First-principles data

* the third transition state in the aqueous cleavage of the Ge-O bond of Ge(OH)3-OSi(OH)3 (a cluster model of SiGe's oxide) by HF, 3 further explicit waters, etchant at 1 mol/L, associative path; at this point: Ge-O breaks: ωB97M-V/SMD//B3LYP-D4 Wiberg bond order between the central Ge and the leaving O 0.19, IAO partial charge of the central Ge 1.81 e, IAO charge q(O) of the leaving atom -0.88 e
* the intermediate in the aqueous cleavage of the Ge-O bond of GeH2(SiH3)-OH (a cluster model of SiGe) by HF, 3 further explicit waters, etchant at 1 mol/L, associative path; at this point: adduct: ωB97M-V/SMD//B3LYP-D4 Wiberg bond order between the central Ge and the leaving O 0.20, IAO partial charge of the central Ge 0.67 e, IAO charge q(O) of the leaving atom -0.75 e, WBI(Ge–F, new bond) 0.46
* the second intermediate in the aqueous cleavage of the Ge-O bond of GeCl3-OGeH3 (a cluster model of GeO2) by HF2⁻, 3 further explicit waters, etchant at 1 mol/L, associative path; at this point: adduct: ωB97M-V/SMD//B3LYP-D4 Wiberg bond order between the central Ge and the leaving O 0.57, IAO partial charge of the central Ge 1.32 e, IAO charge q(O) of the leaving atom -0.86 e, WBI(Ge–F, new bond) 0.46
* intermediate in the aqueous cleavage of the Ge-O bond of GeH2(GeH3)-OH (a cluster model of germanium) by HF with H3O⁺, 3 further explicit waters, etchant at 1 mol/L, its parts already together, associative path; at this point: adduct: ωB97M-V/SMD//B3LYP-D4 Wiberg bond order between the central Ge and the leaving O 0.20, IAO partial charge of the central Ge 0.71 e, IAO charge q(O) of the leaving atom -0.74 e, WBI(Ge–F, new bond) 0.45
* the intermediate in the aqueous cleavage of the Ge-O bond of GeH2(GeH3)-OH (a cluster model of germanium) by HCl, 3 further explicit waters, etchant at 1 mol/L, its parts already together, associative path; at this point: adduct: ωB97M-V/SMD//B3LYP-D4 Wiberg bond order between the central Ge and the leaving O 0.22, IAO partial charge of the central Ge 0.52 e, IAO charge q(O) of the leaving atom -0.74 e, WBI(Ge–Cl, new bond) 0.57
* first transition state in the wet etching of GeO$_{2}$ by F⁻(aq), modeled as Ge-O bond breaking in the Ge(OH)F$_{2}$-OGe(OH)$_{3}$ cluster, 3 further explicit waters, etchant at 1 mol/L, associative path; at this point: Ge-F forms: ωB97M-V/SMD//B3LYP-D4 Wiberg bond order between the central Ge and the leaving O 0.81, IAO partial charge of the central Ge 1.88 e, IAO charge q(O) of the leaving atom -0.93 e, Wiberg bond order (WBO) of the forming germanium–fluorine bond 0.06
* second transition state in the aqueous cleavage of the Ge-O bond of Ge(OH)3-OSi(OH)3 (a cluster model of SiGe's oxide) by HF, 3 further explicit waters, etchant at 1 mol/L, associative path; at this point: H transfer: ωB97M-V/SMD//B3LYP-D4 Wiberg bond order between the central Ge and the leaving O 0.43, IAO partial charge of the central Ge 1.78 e, IAO charge q(O) of the leaving atom -0.89 e
* GeO$_{2}$ cluster model Ge(OH)$_{2}$F-OGe(OH)$_{3}$ in the intermediate state of its Ge–O bond-breaking reaction with OH⁻ in water, 3 further explicit waters, etchant at 1 mol/L, associative path; at this point: adduct: ωB97M-V/SMD//B3LYP-D4 Wiberg bond order between the central Ge and the leaving O 0.56, IAO partial charge of the central Ge 1.76 e, IAO charge q(O) of the leaving atom -0.95 e
* the fifth intermediate in the aqueous cleavage of the Ge-O bond of GeF3-OGe(OH)3 (a cluster model of GeO2) by H2O2 (keeping its O-O bond), 3 further explicit waters, etchant at 1 mol/L, associative path; at this point: adduct: ωB97M-V/SMD//B3LYP-D4 Wiberg bond order between the central Ge and the leaving O 0.33, IAO partial charge of the central Ge 1.81 e, IAO charge q(O) of the leaving atom -0.78 e
* TS3 (GeCl$_{2}$(OH)-OGeH$_{3}$ + HCl, Ge–O cleavage path, GeO$_{2}$ cluster model, aq.), 3 further explicit waters, etchant at 1 mol/L, its parts already together, associative path; at this point: Ge-O breaks: ωB97M-V/SMD//B3LYP-D4 Wiberg bond order between the central Ge and the leaving O 0.14, IAO partial charge of the central Ge 1.25 e, IAO charge q(O) of the leaving atom -0.81 e
* the second transition state in the aqueous cleavage of the Ge-O bond of Ge(OH)3-OGeH3 (a cluster model of GeO2) by F⁻, 3 further explicit waters, etchant at 1 mol/L, associative path; at this point: 2 H transfers: ωB97M-V/SMD//B3LYP-D4 Wiberg bond order between the central Ge and the leaving O 0.38, IAO partial charge of the central Ge 1.74 e, IAO charge q(O) of the leaving atom -0.82 e
* first intermediate in the aqueous cleavage of the Ge-O bond of Ge(OH)3-OH by HF2⁻, 3 further explicit waters, etchant at 1 mol/L, associative path; at this point: adduct: ωB97M-V/SMD//B3LYP-D4 Wiberg bond order between the central Ge and the leaving O 0.68, IAO partial charge of the central Ge 1.76 e, IAO charge q(O) of the leaving atom -0.85 e, WBI(Ge–F, new bond) 0.46
* first transition state in the aqueous cleavage of the Ge-O bond of Ge(GeH3)3-OH (a cluster model of germanium) by HF2⁻, 3 further explicit waters, etchant at 1 mol/L, associative path; at this point: Ge-F forms and 2 H transfers: ωB97M-V/SMD//B3LYP-D4 Wiberg bond order between the central Ge and the leaving O 0.41, IAO partial charge of the central Ge 0.44 e, IAO charge q(O) of the leaving atom -0.79 e, Wiberg bond order (WBO) of the forming germanium–fluorine bond 0.27
* first intermediate on the reaction profile for Ge-O bond breaking in water with H$_{3}$PO$_{4}$ as the etchant (GeO$_{2}$ represented by the GeCl$_{3}$-OGeH$_{3}$ cluster), 3 further explicit waters, etchant at 1 mol/L, associative path; at this point: adduct: ωB97M-V/SMD//B3LYP-D4 Wiberg bond order between the central Ge and the leaving O 0.75, IAO partial charge of the central Ge 1.27 e, IAO charge q(O) of the leaving atom -0.90 e
* third intermediate in the aqueous cleavage of the Ge-O bond of Ge(OH)2F-OGe(OH)3 (a cluster model of GeO2) by water, 3 further explicit waters, in pure water, associative path; at this point: adduct: ωB97M-V/SMD//B3LYP-D4 Wiberg bond order between the central Ge and the leaving O 0.37, IAO partial charge of the central Ge 1.79 e, IAO charge q(O) of the leaving atom -0.80 e
* the first transition state in the aqueous cleavage of the Ge-O bond of GeCl3-OGeH3 (a cluster model of GeO2) by H2O2 (keeping its O-O bond), 3 further explicit waters, etchant at 1 mol/L, associative path; at this point: Ge-O forms: ωB97M-V/SMD//B3LYP-D4 Wiberg bond order between the central Ge and the leaving O 0.80, IAO partial charge of the central Ge 1.24 e, IAO charge q(O) of the leaving atom -0.89 e, Wiberg bond order (WBO) of the forming germanium–oxygen bond 0.16
* transition state 1 in the aqueous-phase Ge–O scission of the GeO$_{2}$ model cluster GeCl(OH)$_{2}$-OGeH$_{3}$ by H$_{3}$PO$_{4}$, 3 further explicit waters, etchant at 1 mol/L, associative path; at this point: Ge-O forms: ωB97M-V/SMD//B3LYP-D4 Wiberg bond order between the central Ge and the leaving O 0.74, IAO partial charge of the central Ge 1.60 e, IAO charge q(O) of the leaving atom -0.89 e, Wiberg bond order (WBO) of the forming germanium–oxygen bond 0.12
* intermediate 2 of the aqueous Ge(OH)F$_{2}$-OGe(OH)$_{3}$ + HCl reaction (Ge-O bond breaking, cluster model of GeO$_{2}$), 3 further explicit waters, etchant at 1 mol/L, its parts already together, associative path; at this point: adduct: ωB97M-V/SMD//B3LYP-D4 Wiberg bond order between the central Ge and the leaving O 0.64, IAO partial charge of the central Ge 1.65 e, IAO charge q(O) of the leaving atom -0.95 e, WBI(Ge–Cl, new bond) 0.71
* fourth transition state in the aqueous cleavage of the Ge-O bond of Ge(OH)3-OGe(OH)3 (a cluster model of GeO2) by NH3, 3 further explicit waters, etchant at 1 mol/L, associative path; at this point: Ge-O breaks: ωB97M-V/SMD//B3LYP-D4 Wiberg bond order between the central Ge and the leaving O 0.12, IAO partial charge of the central Ge 1.69 e, IAO charge q(O) of the leaving atom -0.85 e
* the first intermediate in the aqueous cleavage of the Ge-O bond of GeCl(OH)2-OGeH3 (a cluster model of GeO2) by F⁻, 3 further explicit waters, etchant at 1 mol/L, associative path; at this point: adduct: ωB97M-V/SMD//B3LYP-D4 Wiberg bond order between the central Ge and the leaving O 0.73, IAO partial charge of the central Ge 1.66 e, IAO charge q(O) of the leaving atom -0.92 e, WBI(Ge–F, new bond) 0.48
* third transition state in the aqueous cleavage of the Ge-O bond of GeCl3-OGeH3 (a cluster model of GeO2) by acid hydrolysis with H3O⁺, 3 further explicit waters, etchant at 1 mol/L, associative path; at this point: H transfer: ωB97M-V/SMD//B3LYP-D4 Wiberg bond order between the central Ge and the leaving O 0.44, IAO partial charge of the central Ge 1.27 e, IAO charge q(O) of the leaving atom -0.77 e
* the fifth transition state in the aqueous cleavage of the Ge-O bond of Ge(OH)2F-OSiH3 (a cluster model of SiGe's oxide) by HF with H3O⁺, 3 further explicit waters, etchant at 1 mol/L, its parts already together, associative path; at this point: H transfer: ωB97M-V/SMD//B3LYP-D4 Wiberg bond order between the central Ge and the leaving O 0.45, IAO partial charge of the central Ge 1.80 e, IAO charge q(O) of the leaving atom -0.83 e
* second transition state in the aqueous cleavage of the Ge-O bond of GeF3-OSiH3 (a cluster model of SiGe's oxide) by HCl, 3 further explicit waters, etchant at 1 mol/L, its parts already together, associative path; at this point: Ge-O forms and H transfer: ωB97M-V/SMD//B3LYP-D4 Wiberg bond order between the central Ge and the leaving O 0.65, IAO partial charge of the central Ge 1.70 e, IAO charge q(O) of the leaving atom -0.94 e